DFT results

Within r2SCAN+D3(BJ), monoclinic C28H16S2 [P2_1/c, #14] (at 3 GPa) (remark: without LO-TO splitting) is found to have a highest-frequency Γ mode without LO–TO splitting of 3299 cm^-1.
palmierite-type Ba3Nb2O8 [R-3m] was studied in optB88-vdW, where its effective mass of electrons equals 0.44 m₀.
Within WC, orthorhombic Pb3SnS4 (lead tin sulfide) [Pmma, #51] (remark: doubtful: it includes the strain energy of another functional's geometry) is found to have an energy per atom referenced to the Pmn21 atomic arrangement of -2.302 meV per atom.
monoclinic C5FeO5 [C2/c, #15] (at 0.5 GPa) was studied in HSE06+D3, where its effective mass of electrons equals 2.96 m₀.
tetragonal Nb-Co-Ti compound NbCo4Ti5 [P4/mmm, #123] was studied in PET-OMat-S (machine-learned potential), where its average volume per atom equals 14 Å³ per atom.
orthorhombic Mn4OsGe (manganese osmium germanide) [Cmmm, #65] was studied in HSE06, where its total magnetic moment per atom equals 2.9 μB/atom.
C12H14N4O2 [P21/c] (at 3 GPa) was studied in HSE06+D3, where its effective mass of electrons equals 1.96 m₀.
monoclinic ordered Cd0.6Zn0.4Te0.8Se0.2 [Cm, #8] (at 6 GPa) was studied in HSE06, where its average volume per atom equals 28 Å³ per atom.